When RhSn2 in Fm-3m is calculated with rSCAN, the ΔEf is -0.4 eV per atom.
We ran DFT (PBEsol) on InGaAlSb3 in Cm and found that its ΔEf is -0.1 eV per atom.
As measured, RuS2 (Pa-3) has a formation enthalpy of -205.9 kJ/mol (cubic, 298 K). When pyrite-type ruthenium disulfide is calculated with r2SCAN+D3(BJ), the ΔEf is -0.8 eV per atom.
When tetragonal B1 Pd2 in #140 is calculated with DFT (PBEsol), the ΔEf is -0.1 eV per atom.
We ran r2SCAN meta-GGA on monoclinic Hg6 Pb1 S8 Zn1 in #6 (remark: doubtful: it includes the strain energy of another functional's geometry) and found that its ΔEf is -0.3 eV per atom.
We ran RPA@r2SCAN on orthorhombic Rh1 Ta1 in #51 and found that its ΔEf is -0.5 eV per atom.
We ran SCAN on tetragonal Cd2 Hg2 Mg1 Se5 in #119 (remark: doubtful: it includes the strain energy of another functional's geometry) and found that its ΔEf is -0.6 eV per atom.
We ran LAK on monoclinic Ir1 Mo2 O8 W1 in #10 (remark: doubtful: it includes the strain energy of another functional's geometry) and found that its ΔEf is -1.8 eV per atom.